First-principles data

At the PET-MAD-S 1.6+D3(BJ) (machine-learned potential) level, C5H3At2N (Fmm2) shows a lowest q = 0 optical phonon frequency ν_opt (minus sign if imaginary) of 34.85 1/cm.

According to HISS, Rh₂Ga₂Sn (P3̄m1) has a lowest q = 0 optical phonon frequency ν_opt (minus sign if imaginary) of 103.3 1/cm.

According to rVV10, C₅H₁₃Cl₃N₂Mn (P2₁) has a V/N of 10.9 Å3/atom.

At the PBEsol+DMFT level, HgMn₆Te₇ (I4̄m2) shows a maximum PM-phase persistent d-shell moment of 4.820 Bohr magnetons and a largest equal-time local magnetic moment of any d shell of 4.838 Bohr magnetons.

At the DFT-PBEsol level, BaLa2Ir (R-3m) shows a C13 of 9.59 GPa, a C33 of 31.47 GPa, a C44 of 5.75 GPa, a polycrystalline Poisson's ratio ν (Hill average) of 0.300, an isotropic aggregate VP of 2.314 km/s and a S-wave velocity of the polycrystalline material of 1.238 km/s.

According to DFT (LDA), Sc₂InAgSe₄ (P2/m) has an enthalpy of formation of -1.09 eV atom⁻¹.

At the DFT-PBEsol level, Ag₅Cu₂ (I4/mmm) shows a V/N of 15.1 Å3/atom.

At the DFT (r2SCAN) level, Ti₆W₅Al (Immm) (-3% strain applied along the [100] axis) shows a DOS near EF (about ±0.4 eV) of 1.110 states/eV per atom, an E(ε) − E(0) of 7.634 meV atom⁻¹ and a uniaxial stress (+ tensile, − compressive) of -3.812 GPa.